Simulation summary

Within DFT-LDA, Sn$_{2}$SiSe$_{3}$S in Cc, no. 9 (remark: doubtful: it includes the strain energy of another functional's geometry) is found to have an E$_{rel}$ (reference: Cm ordering, 56% unlike pairs) of -17.53 meV per atom.